DFT results

bare Mo(110) surface relative to amorphous SiO2 with 4.1 OH nm⁻², initial uptake of MoOCl4 after the inhibitor acetylacetone (enol) (100 Pa; a full layer wherever it stays), precursor partial pressure 10 Pa | transition-state theory on optB88-vdW//r2SCAN+rVV10 (no better than guessing on published processes) (remark: r2SCAN+rVV10 missed its lab check on sticking probabilities; first steps on ideal surfaces, not a film's selectivity; one patch of a glass that a learned potential made; the slab has a lower form; this approach missed its lab check on selectivity; uptake on Mo(110) may be too high) | log10 of the ratio of the uptake rate on Mo(110) to that on SiO2 at 250 °C 1.1